Calculated properties

According to GGA-PBEsol, MgZnC (P4/mmm) (2 + 2 superlattice) (remark: doubtful) has a static dielectric constant κ of 39.4.
At the GGA-PBEsol level, Cs2CAs2 (C2/m) shows a static dielectric constant κ of 7.8.
According to GGA-PBEsol, YBiO4 (C2/c) (remark: doubtful) has a static dielectric constant κ of 20.5.
At the GGA-PBEsol level, Li2Lu2Pd2SiGe (No. 156) (SL with (m, n) = (3, 3)) (remark: doubtful) shows a static dielectric constant κ of 26.0.